Calculated properties

Calculations on the aqueous conversion of [VF2(OH)2(H2O)2]⁻ (distorted octahedral, triplet) to [VF2(OH)2]⁻ (tetrahedral, triplet) (balanced by liquid water) with r2SCAN-D4/SMD//B3LYP-D4 with no outer waters (remark: not checked against measurements) yield a ΔG°(25 °C) of 11.7 kJ/mol. With PBE0-D3(BJ)/SMD//B3LYP-D4 with no outer waters, we obtain for the aqueous conversion of [Ge(C3H2O4)2(OH)(H2O)]⁻ (octahedral, singlet, ligand bound by 4 carboxyl O) to [Ge(C3H2O4)(C3H3O4)(OH)2]⁻ (trigonal bipyramidal, singlet, ligand bound by 3 carboxyl O, protonated at carboxyl O) (balanced by liquid water; ligand, in any protonation state: malonate) (remark: not checked against measurements) a ΔG°(25 °C) of -2.4 kJ/mol. Calculations on the aqueous conversion of [Co(C6H8N3O2)(H2O)3]⁺ (octahedral, quartet, ligand bound by 1 amine N, 1 carboxyl O and 1 ring N, protonated at ring N) to [Co(C6H8N3O2)(H2O)2]⁺ (square pyramidal, quartet, ligand bound by 1 amine N, 1 carboxyl O and 1 ring N, protonated at ring N) (balanced by liquid water; ligand, in any protonation state: L-histidinate) with PBE0-D3(BJ)/SMD//B3LYP-D4 with no outer waters (remark: not checked against measurements) yield a ΔG°(25 °C) of 9.6 kJ/mol. With LC-ωPBE-D3(BJ)/SMD//B3LYP-D4 with no outer waters, we obtain for the aqueous conversion of [Zr(H3SiO4)2(OH)3(H2O)]⁻ (distorted octahedral, singlet, ligand bound by 2 O, protonated at O ×6) to [Zr(H2SiO4)(H3SiO4)(OH)2(H2O)2]⁻ (octahedral, singlet, ligand bound by 2 O, protonated at O ×5) (balanced by liquid water; ligand, in any protonation state: silicate) (remark: not checked against measurements) a ΔG°(25 °C) of 19.1 kJ/mol. With PBE0-D3(BJ)/SMD//B3LYP-D4 with no outer waters, we obtain for the aqueous conversion of [Fe(C2H3O2)3(H2O)3] (octahedral, sextet, ligand bound by 3 carboxyl O) to [Fe(C2H3O2)3(H2O)] (octahedral, sextet, ligand bound by 5 carboxyl O) (balanced by liquid water; ligand, in any protonation state: acetate) (remark: not checked against measurements) a ΔG°(25 °C) of 2.2 kJ/mol. Calculations on the aqueous conversion of [Mg(C6H5O2)(H2O)4]⁺ (octahedral, singlet, ligand bound by 1 phenolic O and 1 phenolic OH, protonated at coordinated phenolic O) to [Mg(C6H5O2)(H2O)3]⁺ (trigonal bipyramidal, singlet, ligand bound by 1 phenolic O and 1 phenolic OH, protonated at coordinated phenolic O) (balanced by liquid water; ligand, in any protonation state: catecholate) with LC-ωPBE-D3(BJ)/SMD//B3LYP-D4 with no outer waters (remark: not checked against measurements) yield a ΔG°(25 °C) of 11.7 kJ/mol. With ωB97M-V/SMD//B3LYP-D4 with no outer waters, we obtain for the aqueous conversion of [MoO2(C2HO4)(C2H2O4)(C2O4)]⁻ (distorted octahedral, singlet, ligand bound by 4 carboxyl O, protonated at carboxyl O ×3) to [MoO2(C2HO4)3(H2O)]⁻ (octahedral, singlet, ligand bound by 3 carboxyl O, protonated at carboxyl O ×3) (balanced by liquid water; ligand, in any protonation state: oxalate) (remark: not checked against measurements) a ΔG°(25 °C) of 15.0 kJ/mol. Calculations on the aqueous conversion of [Mn(C3H2O4)(H2O)4]⁺ (octahedral, quintet, ligand bound by 2 carboxyl O) to [Mn(C3H3O4)(OH)(H2O)4]⁺ (octahedral, quintet, ligand bound by 1 carboxyl O, protonated at carboxyl O) (balanced by liquid water; ligand, in any protonation state: malonate) with LC-ωPBE-D3(BJ)/SMD//B3LYP-D4 with no outer waters (remark: not checked against measurements) yield a ΔG°(25 °C) of 29.6 kJ/mol. Calculations on the aqueous conversion of [Zr(C2H5O2)(OH)(H2O)5]²⁺ (distorted capped octahedral, singlet, ligand bound by 1 alcohol O, protonated at alcohol O) to [Zr(C2H6O2)(OH)2(H2O)4]²⁺ (pentagonal bipyramidal, singlet, ligand bound by 1 alcohol OH, protonated at alcohol O and coordinated alcohol O) (balanced by liquid water; ligand, in any protonation state: ethylene glycol) with r2SCAN-D4/SMD//B3LYP-D4 with no outer waters (remark: not checked against measurements) yield a ΔG°(25 °C) of 14.1 kJ/mol. With LC-ωPBE-D3(BJ)/SMD//B3LYP-D4 with no outer waters, we obtain for the aqueous conversion of [Ge(C2H4O2)(OH)3]⁻ (trigonal bipyramidal, singlet, ligand bound by 2 alcohol O) to [Ge(C2H5O2)(OH)4]⁻ (trigonal bipyramidal, singlet, ligand bound by 1 alcohol O, protonated at alcohol O) (balanced by liquid water; ligand, in any protonation state: ethylene glycol) (remark: not checked against measurements) a ΔG°(25 °C) of 29.7 kJ/mol. With PBE0-D3(BJ)/SMD//B3LYP-D4 with no outer waters, we obtain for the aqueous conversion of [La(HSO4)(H2O)7]²⁺ (square antiprismatic, singlet, ligand bound by 1 sulfuryl O, protonated at sulfuryl O) to [La(HSO4)(H2O)8]²⁺ (tricapped trigonal prismatic, singlet, ligand bound by 1 sulfuryl O, protonated at sulfuryl O) (balanced by liquid water; ligand, in any protonation state: sulfate) (remark: not checked against measurements) a ΔG°(25 °C) of 5.7 kJ/mol. Calculations on the aqueous conversion of [Ba(C2HO4)(H2O)7]⁺ (tricapped trigonal prismatic, singlet, ligand bound by 2 carboxyl O, protonated at carboxyl O) to [Ba(C2HO4)(H2O)8]⁺ (tricapped trigonal prismatic, singlet, ligand bound by 1 carboxyl O, protonated at carboxyl O) (balanced by liquid water; ligand, in any protonation state: oxalate) with r2SCAN-D4/SMD//B3LYP-D4 with no outer waters (remark: not checked against measurements) yield a ΔG°(25 °C) of 16.2 kJ/mol.